Crystal, Symmetry, System, Theory, Remark, Result
uncharged aqueous species [Ge(H₂PO₄)₂(OH)₂(H₂O)], -, "trigonal bipyramidal, singlet, ligand bound by 2 phosphoryl O, protonated at phosphoryl O ×4; ligand, in any protonation state: phosphate", ωB97M-V/SMD//B3LYP-D4 with no outer waters, -, lowest Wiberg bond order from Ge to the ligand's phosphoryl O 0.56; highest Wiberg bond order from Ge to the ligand's phosphoryl O 0.60; lowest Ge–OH Wiberg bond index 0.77; max. WBI(Ge–OH) 0.82; Wiberg bond order between Ge and coordinated water 0.34
an O vacancy holding one H in amorphous In-Ga-Zn oxide (In:Ga:Zn = 4:2:3), -, "charge +1, with H bonded to In at 1.86 Å, In at 2.05 Å, and 2.52 Å from the nearest O", DFT (r2SCAN), a learned potential made the glass; this method's wavenumbers just missed their lab check, highest harmonic wavenumber of H 1459 cm⁻¹; Bader charge of H -0.47 e
zirconium–xenon neutral-atom pair in isolation, -, "most stable electronic state found, E = 0 for the dissociated atoms", scalar-relativistic ωB97M-V, not checked against measurements, interaction energy at a separation of 0.8 Å 635.0 eV; interaction energy at a separation of 0.9 Å 409.6 eV; interaction energy at a separation of 1 Å 275.9 eV; interaction energy at a separation of 1.1 Å 189.9 eV; interaction energy at a separation of 1.2 Å 132.1 eV; interaction energy at a separation of 1.3 Å 93.43 eV
interstitial O atom near the interface of a Si₄O₅N₂ layer on Si(001), -, "5.0 Å into the amorphous Si4O5N2 from interface 2, bonded to 1 N + 1 Si at charge 0, bonded to 2 Si at charge -2", hybrid DFT (HSE06), one site in one model; its depth differs with its charge; this method missed its lab check; includes rebonding, mass-weighted displacement ΔQ between charge states 0 and -2 15.5 amu^½ Å
O substituting for Cl in free-standing monolayer BiOCl, -, -, rev-vdW-DF2, the same atoms are lower as another defect; such values missed their lab check, trap level Et − Ev (0/+1) 0.44 eV; trap depth Ec − Et (0/+1) 2.31 eV; position of the +1/0 defect transition level relative to E_vac -7.22 eV
low-density amorphous InGaZnO₄ (5.24 g/cm³), -, "O atom (bonded to 1 In, 1 Ga and 1 Zn; 2.86 Å from the defect) at an O vacancy holding two H (charge 0; as two H on metals; the missing O was bonded to 2 Ga and 2 Zn; nearest metals Ga at 1.8 Å, Zn at 2.1 Å, Ga at 2.7 Å, Zn at 2.7 Å and Zn at 3.6 Å)", DFT (r2SCAN), "such values missed their lab check; a learned potential made the glass; includes a lasting rearrangement of the glass; the sign means little, as η is near 1", ¹⁷O C_Q -3.85 MHz; ηQ 0.96
amorphous In-Ga-Zn oxide (In:Ga:Zn = 2:1:3), -, O atom (of those within 4 Å) whose 1s level changes most at interstitial H (charge -1), HSE06 on r²SCAN geometries, such values missed their lab check; a learned potential made the glass; some sites aren't minima in HSE06; some sites include a lasting rearrangement of the glass; most sites probably have a lower form, "mean absolute nuclear quadrupole coupling constant C_Q of oxygen-17 across 8 sites 3.72 MHz; smallest absolute ¹⁷O NQCC (C_Q) of 8 oxygen sites 1.94 MHz; largest absolute ¹⁷O NQCC (C_Q) of 8 oxygen sites 5.44 MHz; ¹⁷O C_Q magnitude std. dev. (1σ, 8 sites) 1.25 MHz"
"bare tetragonal W2N(001), of the β-Mo2N type", -, surface W atom (bonded to 3 N; 2.2 Å below the surface's top heavy atom; one of 16 alike), r²SCAN ΔSCF on r²SCAN+rVV10 geometries, "its lab check passed, but had no case like this; the surface is metastable, as it has a lower form; its calibration, in a metal, may not carry over", "W 4f7/2 binding energy (referenced to the Fermi level, calibrated to one measured line) 31.80 eV"
isolated slab with 8 metal-atom layers built from bulk ferroelectric Pca21 Hf₀.₅Zr₀.₅O₂ in the (101) orientation, -, "polar axis along c, alternating Hf and Zr planes, 2 H₂O adsorbed on each surface and 1 H⁺ transferred from the positive to the negative surface per 37 Å² cell", r²SCAN+rVV10, not checked against measurements, average M–(μ_3-OH) bond length at the P+ surface 2.32 Å; mean net charge from Bader analysis of OH with 3 cation neighbours on the polarisation's positive face -0.71 e
gaseous FeO(OH), -, name: hydroxooxoiron, r²SCAN-D4//ωB97X-D3(BJ), not checked against measurements; a ground state's spin is unsure, VIE 10.07 eV; vertical electron affinity (VEA) 1.84 eV; EA (adiabatic) 1.93 eV
"CH₂C_ads → CH₂_ads + C_ads on Mo₂N(001) (β phase, Mo/N surface termination)", -, -, harmonic transition-state theory on RPBE//rev-vdW-DF2, -, "log10 of the forward rate constant in s⁻¹ at 200 °C 0.2; log10 of the forward rate constant in s⁻¹ at 300 °C 2.5; log10 of the forward rate constant in s⁻¹ at 400 °C 4.1; common logarithm of the rate constant of the back reaction in s⁻¹ per site, at 300 °C and unit coverages 1.4"
overlayer of Al₂O₃ on (001)-oriented In₀.₅Ga₀.₅As terminated by cations, -, Al atom (bonded to 4 O at 1.73 to 1.96 Å; 2.2 Å from the defect's centre; 1.7 Å into the amorphous Al2O3 from the interface) at an O vacancy (charge +2; 3.3 Å into the amorphous Al2O3 from the interface) in a stack, r²SCAN ΔSCF on HSE06 geometries, atoms' shifts narrowly missed their lab check; one small model of the interface; the alloy is an ordered stand-in; the frozen core made Al's shifts 12% off in test molecules, change in the same atom's Al 2p binding energy on introducing the defect 0.91 eV
CsCl-type ScAl(110) roughened by 0.5 monolayer of its own atoms on random lattice sites, -, "mean of 2 samples, 128 Å² surface cell", PBEsol + Boltzmann transport, the same calculation in r2SCAN missed its lab check on pure metals; the bare face reconstructs in this cell, "diffuse scattering fraction 1 - p (0 for specular scattering) 0.566; direction-averaged (ρ − ρ_bulk)·d per surface of a thick film 21.50 μΩ cm nm; resistivity size-effect coefficient per surface, Δρ × t, thick-film limit, transport along [001] 23.20 μΩ cm nm; resistivity size-effect coefficient per surface, Δρ × t, thick-film limit, transport along [1-10] 19.91 μΩ cm nm"
amorphous In-Ga-Zn-O (In:Ga:Zn = 2:1:2), -, "In atom (bonded to 6 O at 2.08 to 2.45 Å), no defects, quench #1", LAK on r²SCAN geometries, "such values missed their lab check, which had only other elements; a learned potential made the glass", nuclear quadrupole interaction constant C_Q(¹¹⁵In) 199 MHz
Ta, Im-3m, "hop of a host Ta atom into an adjacent Ta vacancy, 2.86 Å hop along (0.5, 0.5, 0.5) in fractional coordinates", DFT (r2SCAN), not checked against measurements, activation barrier for the jump 0.81 eV
CuAu-type InGaAs₂, -, "diffusion of the N_As-Va_As complex, an ordered alloy, path: the lowest for long-range travel along one line, charge +1", hybrid DFT (HSE06), a rival form or path lies close; not checked against measurements, "migration volume (positive if pressure raises the barrier) 10.6 Å^3; dE_m/dε for in-plane biaxial strain, (001) plane (ε > 0 in tension) 59 meV/%; lowest slope of migration energy versus tensile strain among orientations, uniaxial stress along [100] (tetragonal axes) -74 meV/%; (∂Em/∂ε)_max over orientations, uniaxial stress along [100] in the tetragonal setting, tension positive 131 meV/%"
clean Ru(0001), -, "ordered monolayer of the amine C4H11N (R-NH2 → RNH2*, R = butyl), packing density 4.54 molecules/nm², 2 per supercell", r²SCAN+rVV10 on rev-vdW-DF2 geometries, this kind of calculation missed its lab check; such changes were mostly too negative, work function change upon coating -3.01 eV
Si-H bond cleavage in SiH₂(GeH₃)-H (SiGe cluster model) by aqueous HF₂⁻, -, "associative attack at 1 molar etchant, with 3 more water molecules included explicitly", LC-ωPBE-D3(BJ)/SMD//B3LYP-D4, this method missed its lab check; the change with temperature is unreliable, log10 of the per-bond transition state theory rate in s⁻¹ at 80 °C in 1 M etchant 0.0
formation of SiH₂F(OH) and SnH₄ from HF and SiH₂(OH)(SnH₃) in aqueous solution, -, "pure water as a continuum only, non-dissociated solutes at 1 mol/L", r²SCAN-D4/SMD//B3LYP-D4, checked against only a few measurements; the continuum hydrates HF too weakly, ΔrG(25 °C) -127.7 kJ/mol
the aqueous reaction Si(OH)2(CH3)(OSiH3) + H3PO4 → Si(OH)2(CH3)(OP(O)(OH)2) + SiH3(OH), -, "undissociated molecules at 1 mol/L in pure water, no explicit solvent", ωB97M-V/SMD//B3LYP-D4, checked against only a few measurements, ΔrG(25 °C) 5.0 kJ/mol; change in electronic energy on reaction 1.0 kJ/mol
amorphous SrTiO3, -, "reaction Sr-O + H2O → Sr-OH + H-O of one molecule with one Sr-O bond, at one 2.41 Å bond picked for a low product, with the attacked Sr bonded to 7 O, and the leaving O to 1 Ti and 3 Sr at angles of 98°, 112° and 116° to the bond", r²SCAN+rVV10, a learned potential made the glass, calculated band gap Eg at Γ of the pristine host (no molecule present) 3.64 eV; calculated HOMO–LUMO gap of the reactant-complex cell at Γ 3.62 eV
reaction SiHCl₃(g) + e⁻ → SiHCl₂⁺(g) + Cl⁻(g) + e⁻, -, -, CCSD(T)//ωB97X-D3(BJ), not checked against measurements, thermochemical threshold Eth(0 K) 8.98 eV
"bis(N,N'-diisopropylacetamidinato)cobalt adsorbed on α-cristobalite SiO2(101) with 4.9 single silanols per nm²", -, "coverage 0.61 per nm², intact", rev-vdW-DF2//r²SCAN+rVV10, the same calculation in r2SCAN+rVV10 missed its lab check, adsorption energy E_ads (negative = exothermic) -1.09 eV
gas-phase reaction WCl5(NMe2) → WCl4(NMe2) + Cl, -, -, PBE0-D3(BJ), -, "W-Cl bond length to the leaving ligand in the reactant 2.319 Å; total Mayer-Wiberg bond order to the leaving ligand 0.84; relaxed bond stiffness (inverse compliance) of the bond being cleaved 208 N/m; Bader charge of the leaving ligand in the reactant -0.51 e; bond snapping energy (electronic, unrelaxed fragments) 289 kJ/mol"